compound  symmetry  system  theory  volume [Å³/atom]
CaZn2O3  No. 146  at 5 GPa  PBEsol  12.8